DFT results

* GeSb₂Se₂Te₂, neutral vacancy on the Se sublattice (6-fold site) in a sheet, 28-atom supercell, referenced to the pure elements: GGA-PBEsol (remark: doubtful: it includes the strain energy of another functional's geometry) E_form 1.75 eV
* AuAg3 (Pmmn), (001) surface, 10.0 Å film: GGA-PBE (remark: doubtful: it includes the strain energy of another functional's geometry) γ_surf 0.96 J m-2
* WMo₂Si₆ (C222): SevenNet-0 (machine-learned potential) atomic volume 13.6 Å³/atom
* awaruite (FeNi₃), (1 1 1) surface, t_film = 8.1 Å: SevenNet-0 (machine-learned potential) γ_surf 1.66 J m-2
* delta-SnAu: GGA-PBE a-axis lattice constant 4.408 angstrom, unit cell dimension c 5.659 angstrom, volumetric mass density 11.01 g/cm^3, average distance from each atom to its closest neighbor 2.871 angstrom, avg. distance from Au to its 8 NNs 2.891 angstrom [experiment: a = 4.322, c = 5.522 Å (B8_1), density = 11700 kg/m³ (δ)]
* Ta₂Si (I4/mcm): GGA-PBE a-axis lattice constant 6.192 angstrom, unit cell dimension c 5.085 angstrom [experiment: a = 6.157, c = 5.04 Å (CuAl2 type)]
* Mg₂AsI (R3m), (11-20) surface, t_film = 4.4 Å: GGA-PBEsol γ_surf 0.32 J m-2
* NaMnP (P4/nmm), (1 0 0) surface, t_film = 9.3 Å: GGA-PBE magnetic moment 0.62 Bohr magnetons per atom
* ordered GaSe₀.₅S₀.₅ (R3m), 2D sheet, number of layers: 3: PBE+D3(BJ) CBM effective mass 0.18 m0
* ordered Ge₀.₅Si₄.₅C₂ (Cm), neutral antisite C on the Si sublattice (site 9 of 9), 42-atom supercell, referenced to the pure elements: GGA-PBEsol E_form 0.77 eV
* InAlAsSb (Pmm2), neutral Al self-interstitial, 32-atom supercell, referenced to the pure elements: MACE-MPA-0 (machine-learned potential) E_form 1.82 eV
* Zr2Rh (I4/mcm), (101) surface, 6.3 Å film: WC electron work function 3.33 eV
* 3R-NbSe2 (R3m), sheet, 3 layers: optB86b-vdW calculated energy band gap 0.00 eV [experiment: bulk NbSe2 (2H, P63/mmc): band gap = 0 eV (a metal, no gap)]
* Hf₂S (P6₃/mmc), (10-10) surface, t_film = 8.7 Å: GGA-PBEsol average distance from each atom to its closest neighbor 2.550 angstrom, slab thickness between the outermost nuclei 7.483 angstrom, closest atom–atom distance 2.502 angstrom
* LiAlPI (R3m), (11-20) surface, 6.3 Å film: vdW-DF-cx (remark: doubtful: it includes the strain energy of another functional's geometry) γ_surf -0.12 J m-2
* AuSb₂ (Pa-3), (0 0 1) surface, t_film = 6.8 Å: r²SCAN (remark: doubtful: it includes the strain energy of another functional's geometry) γ_surf 0.46 J m-2
* TiSSe (P63mc), sheet, 1 layer: vdW-DF2 (remark: doubtful) electron work function 5.59 eV
* CdZn₂Te₃ (P3m1), neutral vacancy on the Cd sublattice, simulation box of 24 atoms: GGA-PBE (remark: doubtful: the moment doesn't fit the electron count, so bands are partly filled on this k-mesh) net spin magnetic moment per cell 0.775 Bohr magnetons, largest local magnetic moment (spin contribution) 0.069 Bohr magnetons
* Sn₄S₃Se₃Te₂ (Pm): GGA-PBE (remark: doubtful: it includes the strain energy of another functional's geometry) heat of formation -0.23 eV per atom
* pyrite-type PdSe₂, Se-site P, 1/16 substitution: PW91 (remark: doubtful: it includes the strain energy of another functional's geometry) substitutional energy -0.14 eV
* Nb3CN2 (P-6m2), (11-20) surface, 9.0 Å film: GGA-PBE electron work function 4.05 eV
* SnCu, thin (10-10)-oriented layer, about 7 Å thick, with aluminum in place of the outermost tin: PW91 (remark: doubtful) near-Fermi-level density of states (DOS, window half-width ≈ 0.2 eV) 0.433 states/eV per atom
* InAl₆P₇ (Cm), neutral vacancy on the Al sublattice (site 3 of 6), simulation box of 42 atoms: DFT-LDA (remark: doubtful) net spin magnetic moment per cell 0.153 Bohr magnetons, largest local magnetic moment (spin contribution) 0.014 Bohr magnetons
* RuCoNiCu (I-4m2), (1 0 0) surface, t_film = 7.1 Å: DFT-LDA electron work function 5.32 eV